When the (Si_Hf–Va_Hf) defect complex in monoclinic hafnia [P2_1/c] is calculated with PBE0 (remark: the host may rearrange around Si_Hf–v_Hf(0); Si_Hf–v_Hf can rearrange into a lower defect; the host may rearrange around v_Hf(0)), the binding energy (positive if they attract) (Si_Hf(0) + v_Hf(0) → Si_Hf–v_Hf(0)) is 1.03 eV.